Relaxed structures from a DFT study of IrCp(CO)2 adsorbed on Ir(111) precovered with 3.7 NH per nm²

They can include metastable forms and reference structures, such as a clean host or a free molecule. Learned potentials proposed many of the starting structures, and made any amorphous part.

A slab (C7H11Ir151N6O2), relaxed in rev-vdW-DF2 with the first 100 atoms held:
177
Lattice="13.643 0 0 -6.8215 11.8152 0 0 0 32.5" pbc="T T F"
Ir 1.364 0.788 6
Ir 4.093 0.788 6
Ir 6.822 0.788 6
Ir 9.55 0.788 6
Ir 12.279 0.788 6
Ir 0 3.151 6
Ir 2.729 3.151 6
Ir 5.457 3.151 6
Ir 8.186 3.151 6
Ir 10.914 3.151 6
Ir -1.364 5.514 6
Ir 1.364 5.514 6
Ir 4.093 5.514 6
Ir 6.822 5.514 6
Ir 9.55 5.514 6
Ir -2.729 7.877 6
Ir 0 7.877 6
Ir 2.729 7.877 6
Ir 5.457 7.877 6
Ir 8.186 7.877 6
Ir -4.093 10.24 6
Ir -1.364 10.24 6
Ir 1.364 10.24 6
Ir 4.093 10.24 6
Ir 6.822 10.24 6
Ir 0 0 8.228
Ir 2.729 0 8.228
Ir 5.457 0 8.228
Ir 8.186 0 8.228
Ir 10.914 0 8.228
Ir -1.364 2.363 8.228
Ir 1.364 2.363 8.228
Ir 4.093 2.363 8.228
Ir 6.822 2.363 8.228
Ir 9.55 2.363 8.228
Ir -2.729 4.726 8.228
Ir 0 4.726 8.228
Ir 2.729 4.726 8.228
Ir 5.457 4.726 8.228
Ir 8.186 4.726 8.228
Ir -4.093 7.089 8.228
Ir -1.364 7.089 8.228
Ir 1.364 7.089 8.228
Ir 4.093 7.089 8.228
Ir 6.822 7.089 8.228
Ir -5.457 9.452 8.228
Ir -2.729 9.452 8.228
Ir 0 9.452 8.228
Ir 2.729 9.452 8.228
Ir 5.457 9.452 8.228
Ir 0 1.575 10.456
Ir 2.729 1.575 10.456
Ir 5.457 1.575 10.456
Ir 8.186 1.575 10.456
Ir 10.914 1.575 10.456
Ir -1.364 3.938 10.456
Ir 1.364 3.938 10.456
Ir 4.093 3.938 10.456
Ir 6.822 3.938 10.456
Ir 9.55 3.938 10.456
Ir -2.729 6.301 10.456
Ir 0 6.301 10.456
Ir 2.729 6.301 10.456
Ir 5.457 6.301 10.456
Ir 8.186 6.301 10.456
Ir -4.093 8.664 10.456
Ir -1.364 8.664 10.456
Ir 1.364 8.664 10.456
Ir 4.093 8.664 10.456
Ir 6.822 8.664 10.456
Ir -5.457 11.028 10.456
Ir -2.729 11.028 10.456
Ir 0 11.028 10.456
Ir 2.729 11.028 10.456
Ir 5.457 11.028 10.456
Ir 1.364 0.788 12.684
Ir 4.093 0.788 12.684
Ir 6.822 0.788 12.684
Ir 9.55 0.788 12.684
Ir 12.279 0.788 12.684
Ir 0 3.151 12.684
Ir 2.729 3.151 12.684
Ir 5.457 3.151 12.684
Ir 8.186 3.151 12.684
Ir 10.914 3.151 12.684
Ir -1.364 5.514 12.684
Ir 1.364 5.514 12.684
Ir 4.093 5.514 12.684
Ir 6.822 5.514 12.684
Ir 9.55 5.514 12.684
Ir -2.729 7.877 12.684
Ir 0 7.877 12.684
Ir 2.729 7.877 12.684
Ir 5.457 7.877 12.684
Ir 8.186 7.877 12.684
Ir -4.093 10.24 12.684
Ir -1.364 10.24 12.684
Ir 1.364 10.24 12.684
Ir 4.093 10.24 12.684
Ir 6.822 10.24 12.684
Ir 2.731 0.001 14.907
Ir 5.456 0.002 14.864
Ir 8.187 0.004 14.911
Ir 10.912 0.003 14.871
Ir 13.639 0 14.902
Ir 12.28 2.349 14.915
Ir 1.367 2.361 14.882
Ir 4.095 2.355 14.93
Ir 6.807 2.361 14.916
Ir 9.556 2.366 14.908
Ir 0.005 4.73 14.904
Ir 2.737 4.725 14.913
Ir 5.46 4.728 14.861
Ir 8.183 4.728 14.908
Ir 10.911 4.726 14.891
Ir -1.366 7.083 14.896
Ir 1.364 7.089 14.865
Ir 4.094 7.083 14.906
Ir 6.827 7.08 14.914
Ir 9.547 7.089 14.896
Ir -5.459 9.455 14.897
Ir -2.724 9.46 14.899
Ir -0.001 9.452 14.907
Ir 2.732 9.452 14.904
Ir 5.455 9.456 14.896
Ir 5.447 1.56 17.132
Ir 8.192 1.63 17.066
Ir 10.923 1.632 17.143
Ir -1.32 3.911 17.081
Ir 1.364 3.956 17.075
Ir -0.071 6.269 17.146
Ir 2.734 6.3 17.138
Ir -1.412 8.631 17.057
Ir 4.132 8.648 17.067
Ir -4.1 8.725 17.077
Ir 6.826 8.672 17.073
Ir -0.013 1.606 17.171
Ir 2.724 1.609 17.169
Ir 4.044 3.92 17.155
Ir 6.828 3.905 17.165
Ir 9.544 3.917 17.171
Ir -2.694 6.322 17.176
Ir 8.192 6.348 17.169
Ir 5.459 6.351 17.155
Ir 1.36 8.728 17.162
Ir -5.465 11 17.169
Ir -2.729 10.988 17.166
Ir 0.051 11.002 17.179
Ir 2.677 11.003 17.175
Ir 5.467 10.991 17.164
N 1.326 7.099 18.323
N 10.901 0.017 18.356
N 1.354 0.789 18.404
N 5.448 4.735 18.367
N 9.565 5.525 18.397
N -1.347 11.795 18.388
H 10.898 0.032 19.38
H 1.348 0.762 19.427
H 5.454 4.74 19.392
H 9.592 5.522 19.421
H 1.297 7.095 19.373
H -1.333 11.784 19.413
H 2.762 4.773 20.111
H 3.94 7.194 20.103
C 2.926 5.404 20.985
C 3.544 6.682 20.979
O -1.466 5.933 21.31
C -0.385 6.329 21.446
O 0.303 9.766 21.449
C 0.704 8.682 21.537
Ir 1.349 6.949 21.675
C 2.521 5.118 22.341
C 3.511 7.189 22.329
H 3.914 8.146 22.65
H 2.023 4.209 22.671
C 2.932 6.196 23.181
H 2.794 6.267 24.255

A slab (H6Ir150N6), relaxed in rev-vdW-DF2 with the first 100 atoms held:
162
Lattice="13.643 0 0 -6.8215 11.8152 0 0 0 32.5" pbc="T T F"
Ir 1.364 0.788 6
Ir 4.093 0.788 6
Ir 6.821 0.788 6
Ir 9.55 0.788 6
Ir 12.279 0.788 6
Ir 0 3.151 6
Ir 2.729 3.151 6
Ir 5.457 3.151 6
Ir 8.186 3.151 6
Ir 10.914 3.151 6
Ir -1.364 5.514 6
Ir 1.364 5.514 6
Ir 4.093 5.514 6
Ir 6.822 5.514 6
Ir 9.55 5.514 6
Ir -2.729 7.877 6
Ir 0 7.877 6
Ir 2.729 7.877 6
Ir 5.457 7.877 6
Ir 8.186 7.877 6
Ir -4.093 10.24 6
Ir -1.364 10.24 6
Ir 1.364 10.24 6
Ir 4.093 10.24 6
Ir 6.822 10.24 6
Ir 0 0 8.228
Ir 2.729 0 8.228
Ir 5.457 0 8.228
Ir 8.186 0 8.228
Ir 10.914 0 8.228
Ir -1.364 2.363 8.228
Ir 1.364 2.363 8.228
Ir 4.093 2.363 8.228
Ir 6.822 2.363 8.228
Ir 9.55 2.363 8.228
Ir -2.729 4.726 8.228
Ir 0 4.726 8.228
Ir 2.729 4.726 8.228
Ir 5.457 4.726 8.228
Ir 8.186 4.726 8.228
Ir -4.093 7.089 8.228
Ir -1.364 7.089 8.228
Ir 1.364 7.089 8.228
Ir 4.093 7.089 8.228
Ir 6.821 7.089 8.228
Ir -5.457 9.452 8.228
Ir -2.729 9.452 8.228
Ir 0 9.452 8.228
Ir 2.729 9.452 8.228
Ir 5.457 9.452 8.228
Ir 0 1.575 10.456
Ir 2.729 1.575 10.456
Ir 5.457 1.575 10.456
Ir 8.186 1.575 10.456
Ir 10.914 1.575 10.456
Ir -1.364 3.938 10.456
Ir 1.364 3.938 10.456
Ir 4.093 3.938 10.456
Ir 6.822 3.938 10.456
Ir 9.55 3.938 10.456
Ir -2.729 6.301 10.456
Ir 0 6.301 10.456
Ir 2.729 6.301 10.456
Ir 5.457 6.301 10.456
Ir 8.186 6.301 10.456
Ir -4.093 8.665 10.456
Ir -1.364 8.665 10.456
Ir 1.364 8.665 10.456
Ir 4.093 8.665 10.456
Ir 6.821 8.665 10.456
Ir -5.457 11.027 10.456
Ir -2.729 11.027 10.456
Ir 0 11.027 10.456
Ir 2.729 11.027 10.456
Ir 5.457 11.027 10.456
Ir 1.364 0.788 12.684
Ir 4.093 0.788 12.684
Ir 6.821 0.788 12.684
Ir 9.55 0.788 12.684
Ir 12.279 0.788 12.684
Ir 0 3.151 12.684
Ir 2.729 3.151 12.684
Ir 5.457 3.151 12.684
Ir 8.186 3.151 12.684
Ir 10.914 3.151 12.684
Ir -1.364 5.514 12.684
Ir 1.364 5.514 12.684
Ir 4.093 5.514 12.684
Ir 6.822 5.514 12.684
Ir 9.55 5.514 12.684
Ir -2.729 7.877 12.684
Ir 0 7.877 12.684
Ir 2.729 7.877 12.684
Ir 5.457 7.877 12.684
Ir 8.186 7.877 12.684
Ir -4.093 10.24 12.684
Ir -1.364 10.24 12.684
Ir 1.364 10.24 12.684
Ir 4.093 10.24 12.684
Ir 6.822 10.24 12.684
Ir 5.462 0.002 14.887
Ir 9.55 2.348 14.9
Ir 1.375 2.358 14.896
Ir 4.097 2.364 14.902
Ir 6.814 2.353 14.902
Ir 12.279 2.356 14.902
Ir -2.727 4.729 14.885
Ir -0.001 4.728 14.895
Ir 2.732 4.729 14.886
Ir 5.454 4.728 14.895
Ir 8.182 4.723 14.893
Ir -1.361 7.098 14.902
Ir 1.376 7.089 14.909
Ir 4.096 7.094 14.9
Ir 6.819 7.093 14.915
Ir 9.541 7.101 14.91
Ir 0.007 9.447 14.906
Ir -5.458 9.455 14.864
Ir -2.732 9.461 14.922
Ir 2.729 9.451 14.873
Ir 5.456 9.457 14.926
Ir -6.815 11.809 14.919
Ir -4.085 11.806 14.926
Ir 1.384 11.788 14.946
Ir 4.091 11.812 14.868
Ir 0.043 1.599 17.063
Ir 2.697 1.619 17.15
Ir 8.138 1.587 17.067
Ir 1.32 3.917 17.077
Ir 6.865 3.916 17.078
Ir -1.374 3.954 17.081
Ir 4.09 3.954 17.148
Ir 9.565 3.952 17.075
Ir 8.176 6.249 17.071
Ir -2.734 6.298 17.073
Ir -0.003 6.301 17.07
Ir -1.377 8.619 17.142
Ir 1.365 8.614 17.133
Ir -5.491 11.034 17.15
Ir 5.47 11.052 17.136
Ir 5.479 1.654 17.168
Ir 10.913 1.651 17.158
Ir 2.673 6.262 17.169
Ir 5.485 6.308 17.176
Ir -4.091 8.62 17.166
Ir 6.77 8.625 17.156
Ir 4.124 8.655 17.152
Ir 0.014 11.043 17.16
Ir -2.75 11.018 17.272
Ir 2.665 11.073 17.288
N 10.986 0.086 18.402
N 4.078 0.897 18.41
N 4.085 5.523 18.41
N 2.722 9.36 18.404
N 8.159 9.422 18.377
N -1.298 10.177 18.421
H 11.019 0.111 19.426
H 4.075 0.929 19.434
H 4.088 5.495 19.433
H 2.724 9.315 19.428
H 8.152 9.41 19.401
H -1.282 10.155 19.446
